Task: estimate the DFT (r2SCAN) result for GaAlN2 (Cm).
Answer: mean electron mass 0.25 electron masses

Q: What does DFT (r2SCAN) give for monoclinic YRuH₆ (C2/m)?
A: The density is 5.098 g/cm³, the mean distance to the nearest neighbour is 1.771 Å, the lattice constant a is 7.140 Å, the lattice constant b is 4.667 Å, the lattice constant c is 4.468 Å and the β of the conventional cell is 120.9 °.

Task: estimate the DFT-PBEsol result for spinel ZnGa₂O₄ (Fd3̄m).
Answer: volume 10 Å³ per atom

Q: What does r2SCAN+D3(BJ) give for triclinic As₂SO₂ (P1) (P1 ordering, 44% unlike pairs)?
A: The energy of formation is -0.9 eV per atom.

Experiment gives Ca2Nb2O7 (P21) a refractive index of 2.17 (single crystal, greatest principal value).
Q: What does DFT (r2SCAN) give for monoclinic Ca₂Nb₂O₇ (P2₁)?
A: The lowest optical phonon at the zone centre (negative if imaginary) is 60.30 cm⁻¹, the mean electronic relative permittivity is 4.468 and the long-wavelength refractive index (mean over directions) is 2.114.

Q: What does hybrid DFT (HSE06) give for monoclinic AuAsSe (P2₁/m) (at 1.5 gigapascals) (remark: doubtful)?
A: The density of states within about 0.2 eV of the Fermi level is 0.333 states/eV per atom.

Task: estimate the DFT (LDA) result for cubic MoAu₃Te₄ (P4̄3m).
Answer: density of states within about 0.2 eV of the Fermi level 0.891 states/eV per atom, spin polarisation near the Fermi level 18.87 % and largest spin moment on one atom 0.348 μB

Q: What does PET-OMat-S (machine-learned potential) give for tetragonal LaRuOsSi₂ (I4̄m2)?
A: The lowest optical phonon at the zone centre (negative if imaginary) is 110.1 cm⁻¹.